Relaxed structures from a DFT study of Sr on Hf's site next to Ta on Hf's site in HfO2 (P21/c)

They can include metastable forms, forms that only their symmetry keeps from distorting, and reference structures, such as a clean host or a free molecule. Many lattices were held, and may come from another functional. Learned potentials proposed many of the starting structures, and made any amorphous part.

A supercell with the defect (46 Hf, 96 O, 1 Sr and 1 Ta atoms, charge -2, net moment 1 μB), relaxed in HSE06:
144
Lattice="-4.2489 10.3633 -5.2169 4.2489 10.3633 5.2169 11.0918 -5.1816 -5.2374" pbc="T T T"
Sr 7.762 5.308 -8.958
O 6.032 6.607 -7.829
O 6.49 3.699 -7.666
O 6.694 9.052 -7.741
O 8.474 0.868 -7.043
O 3.319 6.011 -7.015
O 8.478 11.25 -7.039
Hf 5.086 4.972 -6.757
O 8.572 6.058 -6.797
Hf 5.1 10.125 -6.769
Hf 7.291 2.361 -6.312
Hf 7.315 7.511 -6.309
Hf 2.2 7.551 -6.314
O 8.991 -1.689 -6.031
O 3.9 3.457 -6.019
O 9.021 3.455 -6.043
O 3.922 8.617 -6.045
O -1.216 8.653 -6
O 9.019 8.671 -6.025
O 10.754 -3.832 -5.481
O 10.849 1.275 -5.354
O 5.736 1.254 -5.342
O 0.643 6.419 -5.341
O 5.726 6.415 -5.287
O 10.853 6.442 -5.325
O 0.626 11.614 -5.334
O 5.72 11.61 -5.348
O 10.852 11.565 -5.346
O 6.217 3.922 -5.092
O 1.124 9.098 -5.132
O 6.212 9.108 -5.124
O -2.164 12.315 -4.458
O 8.04 1.725 -4.409
O 2.925 6.923 -4.41
O 2.925 12.092 -4.421
O 8.02 12.073 -4.437
O 7.998 6.966 -4.348
Hf 9.756 2.81 -4.16
Hf 9.757 7.986 -4.154
Hf -0.457 13.193 -4.16
Hf 4.644 13.16 -4.151
Hf 9.726 13.153 -4.164
Hf 9.795 -2.407 -4.147
Hf 4.657 2.813 -4.144
Hf -0.404 7.959 -4.134
Hf 4.66 7.987 -4.148
Hf 6.883 0.206 -3.695
Hf 11.991 0.224 -3.712
Hf 1.772 5.389 -3.693
Hf 6.867 5.403 -3.698
Hf 11.973 5.409 -3.718
Hf 1.747 10.564 -3.676
Hf 6.866 10.566 -3.709
Hf 11.984 10.575 -3.72
Hf 6.867 15.76 -3.707
O 8.6 -0.878 -3.426
O 3.504 4.343 -3.442
O 8.589 4.329 -3.435
O 3.519 9.525 -3.446
O 8.592 9.504 -3.423
O 3.484 14.683 -3.43
O 8.568 14.687 -3.442
O -1.292 9.535 -3.33
O 10.408 11.628 -2.76
O 5.311 1.331 -2.729
O 10.41 1.336 -2.746
O 0.197 6.503 -2.722
O 5.308 6.532 -2.71
O 10.397 6.51 -2.737
O 0.212 11.721 -2.706
O 5.319 11.698 -2.742
O 5.293 16.884 -2.736
O 5.789 -1.341 -2.51
O 5.792 3.844 -2.503
O 10.881 3.844 -2.53
O 0.673 3.857 -2.506
O 0.882 8.995 -2.491
O 5.8 9.025 -2.508
O 10.898 9.009 -2.516
O 0.685 14.226 -2.486
O 5.779 14.201 -2.508
O 7.613 0.847 -1.808
O 2.494 0.856 -1.796
O 7.595 6.024 -1.782
O 2.509 6.052 -1.811
O 12.701 6.061 -1.844
O 2.533 11.247 -1.818
O 7.613 11.226 -1.814
O 2.506 16.401 -1.795
Hf 9.339 10.147 -1.55
Hf 4.215 -0.22 -1.525
Hf -0.9 4.965 -1.519
Hf 4.245 4.983 -1.535
Hf 9.327 4.967 -1.543
Ta -0.867 10.124 -1.526
Hf 4.229 10.151 -1.546
Hf -0.898 15.324 -1.525
Hf 4.218 15.319 -1.536
Hf 1.341 2.394 -1.074
Hf 6.441 2.365 -1.089
Hf 11.528 2.375 -1.111
Hf 1.342 7.56 -1.086
Hf 6.443 7.56 -1.084
Hf 11.557 7.56 -1.093
Hf 1.317 12.723 -1.086
Hf 6.449 12.739 -1.092
Hf 1.305 17.932 -1.084
O 3.101 3.481 -0.88
O 8.166 3.437 -0.833
O 13.157 3.511 -0.82
O 3.081 8.64 -0.805
O 8.165 8.63 -0.82
O 3.052 13.815 -0.815
O 4.876 6.448 -0.103
O 9.979 6.439 -0.129
O 4.887 11.619 -0.138
O 0.1 19.314 -0.055
O 5.388 3.946 0.098
O 10.44 3.929 0.099
O 0.231 3.966 0.099
O 0.219 9.124 0.1
O 5.376 9.115 0.094
O 10.461 9.113 0.1
O 0.256 14.265 0.119
O 5.359 14.282 0.108
O 2.066 6.935 0.813
O 7.177 6.916 0.811
O 12.279 6.913 0.795
O 2.082 12.074 0.793
O 7.185 12.091 0.803
O 2.053 17.313 0.831
Hf 3.797 8.002 1.078
Hf 8.902 7.99 1.072
Hf 3.792 13.166 1.074
Hf 6.007 5.401 1.535
Hf 6.007 10.581 1.517
O 2.662 4.394 1.778
O 2.603 9.498 1.797
O 7.736 9.497 1.802
O 2.618 14.674 1.8
O 4.455 11.694 2.445
O 4.452 6.54 2.503
O 4.937 9.043 2.676
Hf 3.338 10.15 3.68
